At the r²SCAN level, the (111) surface of K2IrBr6 (Fm-3m) (11.7 Å film) shows a work function of 6.15 eV.
At the HSE12s level, Zr-site Nb in Zr2V3W (R-3m) (x_Nb = 12.5%) shows a density of states within about 0.4 eV of the Fermi level of 1.180 states/eV per atom.
At the TASK level, Sn3Ge2S2Se8 (P-3m1) shows a density of states within about 0.4 eV of the Fermi level of 0.123 states/eV per atom.
According to HSE06, AgTl2CrCl6 (C2/m) has a calculated band gap of 2.67 eV.
At the LDA level, HfPd2P2 (P-3m1) shows a density of states within about 0.2 eV of the Fermi level of 0.618 states/eV per atom.
According to r2SCAN+D3(BJ), Zn-site Al (site 2 of 2) in MgCdZnSe3 (P3m1) (site fraction 1/6) (remark: doubtful: the moment doesn't fit the electron count, so bands are partly filled on this k-mesh) has a net spin moment of the cell of 0.548 μB and a largest spin moment on one atom of 0.037 μB.
According to HSE06, LaSc3O6 (R3) has an energy of mixing from La2O3 and Sc2O3 in the R-3c structure of 4.461 meV/atom.
According to HSE06, a neutral Au vacancy in La2Ni3AuAs4 (P-4m2) (40 atoms per supercell) has a density of states within about 0.4 eV of the Fermi level of 0.309 states/eV per atom.
According to HISS, the (100) surface plane of PbSn2S2Se (Cmc2_1) (11.3 Å slab) (remark: doubtful: it includes the strain energy of another functional's geometry) has a surface energy of 0.05 J/m2.
According to HSE06, the (110) surface plane of MgScRhZn (F-43m) (9.0 Å slab) has a work function of 3.53 eV.
At the r²SCAN level, the (110) surface plane of D03 Fe3Ge (8.0 Å slab) shows a density of states within about 0.2 eV of the Fermi level of 0.730 states/eV per atom, a spin polarisation near the Fermi level of -43.74 % and a largest spin moment on one atom of 2.905 μB.
At the sX-LDA level, a sheet of In4S3Se3 (Pm) (1 layer) (remark: doubtful) shows an ionization energy of 5.56 eV.
At the SevenNet-0+D3(BJ) (machine-learned potential) level, neutral Ga on the Al site (site 1 of 2) in GaAl2N3 (C2/m) (48 atoms per supercell, pure elements as reference) shows a defect formation energy of 2.54 eV.
At the HISS level, ZrW2 (P6_3/mmc) shows a calculated band gap of 0.00 eV. When ZrW2 (Fd-3m) is measured, the band gap is 0 eV (a metal, no gap).
At the HSE06 level, the (001) surface of Au8InSn2 (C2/m) (19.3 Å film) (remark: doubtful: the cells may differ in a second way, such as a distortion that only some of them made, so their differences needn't come from the stated change) shows a work function of 4.52 eV.
According to r²SCAN, Ga-site Sn in MnRuCoGa (F-43m) (site fraction 1/8) (remark: doubtful) has a substitution energy of 0.42 eV.
At the GGA-PBEsol level, BaRhPt2Ga4 (R-3m) shows a density of states within about 0.2 eV of the Fermi level of 0.484 states/eV per atom, a shear modulus (Hill average) of 34.96 GPa, a Young's modulus (Hill average) of 92.94 GPa, an elastic constant C11 of 182.4 GPa, an elastic constant C12 of 88.37 GPa and an elastic constant C13 of 51.86 GPa.
At the r²SCAN level, neutral Y on the Ir site in SrYIr4 (F-43m) (24 atoms per supercell) shows a density of states within about 0.4 eV of the Fermi level of 0.666 states/eV per atom.
At the HSE06 level, Rb2HgGeSe4 (I-42m) shows a calculated band gap of 2.50 eV.
At the SCAN level, the (100) surface plane of Ba2CdAsBi (Cmc2_1) (9.4 Å slab) shows an electron affinity of 2.91 eV.
According to DD-r2SCANH, Cl-site Br (4-fold site) in RbCl3 (R-3m) (site fraction 1/24) has a calculated widest gap near the Fermi level of 6.031 eV and a calculated gap between filled and empty levels of 6.031 eV.
According to MACE-MPA-0 (machine-learned potential), LaYO4 (Cm) has a volume of 14.4 Å³/atom.
At the PET-MAD-S 1.6 (machine-learned potential) level, the (11-20) surface plane of ScZr2Rh4Zn (R-3m) (11.2 Å slab) shows a surface energy of 1.76 J/m2.
According to LDA, a neutral Ga vacancy (site 2 of 5) in Ga5Al3P5As3 (P1) (32 atoms per supercell, pure elements as reference) (remark: doubtful: it includes the strain energy of another functional's geometry) has a defect formation energy of 2.79 eV.